First-principles data

compound, case, theory, remark, result
"m-Hf₀.₅Zr₀.₅O₂ (001) slab in vacuum (P21/c, 6 cation layers)", "Hf and Zr in alternate planes, with 2 H2O taken up on each face per 27 Å² cell", r2SCAN+rVV10, not checked against measurements; sensitive to the arrangement of H; the k-mesh can miss a band edge, "χ (from bulk CBM, face with higher E_vac) 2.14 eV; χ (bulk CBM, lower-E_vac side) 1.89 eV"
"m-ZrO₂ (110) slab in vacuum (P21/c, 8 cation layers)", with 3 HF taken up on each face per 39 Å² cell, r2SCAN+rVV10, not checked against measurements; sensitive to the arrangement of H; the k-mesh can miss a band edge, "mean electron affinity χ of the two faces, referenced to the bulk conduction band minimum 3.87 eV"
self-supporting (112)-cut sheet of tetragonal anatase (I41/amd) TiO₂ made up of 4 layers of cations, bare, one-shot HSE06 on r2SCAN+rVV10 orbitals and geometries, not checked against measurements; one-shot gaps come out too wide in this compound; the k-mesh can miss a band edge, "mean electron affinity χ of the two faces, referenced to the bulk conduction band minimum 4.80 eV"
a free-standing (001) film of 8 cation layers cut from tetragonal (P42/nmc) HfO2, "indexed on a 3.6 × 3.6 × 5.2 Å cell, with 2 H2O taken up on each face per 25 Å² cell", HSE06 on r2SCAN+rVV10 geometries, not checked against measurements; it may have no barrier to the lower form; sensitive to the arrangement of H; only metastable; the k-mesh can miss a band edge, "mean electron affinity χ of the two faces, referenced to the bulk conduction band minimum 1.21 eV"